Calculated properties

Q: What does HSE06 hybrid DFT give for InNaS2 [R-3m]?
A: The calculated direct gap Eg^dir is 3.02 eV.

Q: What does r2SCAN+rVV10 give for the (103) facet of SnAg3Te4 [I-42m]?
A: The electron work function is 5.16 eV.

Q: What does r2SCAN+rVV10 give for ZnCuAgSiTe4 [I-4]?
A: The crystal density is 5.81 g/cc, the decomposition energy (negative if stable) is 3 meV atom⁻¹ and the atomisation energy per atom is 3.18 eV per atom.

Q: What does r2SCAN+rVV10 give for ordered Ga0.2Al0.8Sb [Imm2]?
A: The cell volume per atom is 29.0 Å³/atom.

Task: estimate the r2SCAN+U result for CoTeO4 [P21/c].
Answer: formation energy from the elements -1.26 eV per atom

Q: What does r2SCANh give for V3HfO9 [P21/c]?
A: The cell volume per atom is 14.7 Å³/atom.

Task: estimate the r2SCAN meta-GGA result for the (20-1) facet of Nb8Ga7InO32 [Cm].
Answer: surface energy σ 0.70 J m-2

Task: estimate the r2SCAN meta-GGA result for TaHf5C4 [C2/m].
Answer: net spin moment 0.00 Bohr magnetons per atom

Q: What does r2SCAN0 give for Sr8Ba7KO16 [C2/m] (remark: the magnetic order is undecided)?
A: The net spin moment is 0.03 Bohr magnetons per atom.

Task: estimate the r2SCAN meta-GGA result for the (101) facet of SnAlAgS4 [I-4].
Answer: surface energy σ 0.53 J m-2

Q: What does r2SCAN0 give for SnMg24Ca7O32 [Fmmm]?
A: The crystal density is 3.73 g/cc and the decomposition energy (negative if stable) is 156 meV atom⁻¹.

Task: estimate the TASK result for Rb2GeF6 [P-3m1].
Answer: calculated VBM–CBM gap 9.13 eV

Task: estimate the r2SCAN meta-GGA result for RhCaAs2 [Pnma].
Answer: crystal density 6.00 g/cc, decomposition energy (negative if stable) 52 meV atom⁻¹, atomisation energy per atom 4.20 eV per atom and density of states at the Fermi energy 0.45 per eV per atom

Q: What does r2SCAN meta-GGA give for chromium dissolved at low concentration in CrHf24Si15 [Imm2] (remark: with the Cr on Hf)?
A: The dopant solution energy is 0.60 eV, the dopant solution energy at the solubility limit is 0.68 eV, the ΔV per solute atom is -6.0 Å3 and the vacancy–solute binding energy Eb is 0.48 eV.

Task: estimate the the study of a defect in HSE06 (with r2SCAN's lattice and size correction) result for F on O's site in BaTa2O6 [P-31m].
Answer: defect acceptor charge transition level (CTL) relative to EV from the HSE06 hybrid functional 4.84 eV, deepest defect level from the nearest band edge (HSE06) 1.13 eV and dopant donor ionisation energy from the conduction-band edge calculated with HSE06 1.13 eV

Task: estimate the r2SCAN+U result for MgCoAs2O7 [P21/c].
Answer: bulk modulus B0 104 GPa

Q: What does r2SCAN, harmonic give for Fe7Hf2 [C2/m]?
A: The r2SCAN frequency of the lowest optical mode at Γ (negative values denote imaginary frequencies) is 103 cm⁻¹, the highest q = 0 phonon frequency from the analytic part of the r2SCAN dynamical matrix is 387 cm⁻¹, the lowest cell-doubling phonon frequency (r2SCAN, negative if imaginary) is 58 cm⁻¹, the largest imaginary phonon frequency (r2SCAN, given as negative, 0 if none) is 0 cm⁻¹, the max. phonon freq. (r2SCAN) is 387 cm⁻¹ and the mean phonon wavenumber at the r²SCAN level is 193 cm⁻¹.

Task: estimate the r2SCAN meta-GGA result for Mn5Ga [Cmmm].
Answer: G-modulus 54 GPa and E-modulus 134 GPa

Q: What does r2SCAN meta-GGA give for Ti16CaC8As7 [P-6m2]?
A: The crystal density is 5.47 g/cc, the decomposition energy (negative if stable) is 149 meV atom⁻¹, the atomisation energy per atom is 5.84 eV per atom and the density of states at the Fermi energy is 0.51 per eV per atom.

Q: What does r2SCAN meta-GGA give for La3B2N4 [Immm]?
A: The cell volume per atom is 14.2 Å³/atom.

Q: What does r2SCAN meta-GGA give for FeLa3O6 [Cmc21]?
A: The formation energy from the elements is -3.23 eV per atom.

Task: estimate the HSE06 hybrid DFT result for Bi2Ba2O5 [P21/c].
Answer: calculated direct gap Eg^dir 3.10 eV, calculated energy gap including spin-orbit interaction 2.96 eV, crystal density 7.46 g/cc and decomposition energy (negative if stable) 28 meV atom⁻¹

Task: estimate the RPBE result for the (110) facet of B2 cobalt monoaluminide.
Answer: DFT-RPBE adsorption energy E_ads of O -0.39 eV, DFT-RPBE adsorption energy E_ads of C 1.93 eV and RPBE adsorption energy of C relative to that of O 2.323 eV

Task: estimate the r2SCAN, from the elastic constants result for ordered TiGe0.125Si0.875 [P-1].
Answer: longitudinal elastic wave velocity of the polycrystalline aggregate 7.96 km s⁻¹, shear-wave speed in the polycrystal 4.73 km s⁻¹ and θD from the elastic constants Cij 630 K